Calculated properties

With hybrid DFT (HSE06), we obtain for TaIr3 [Pmmn] a bulk modulus K of 359 GPa.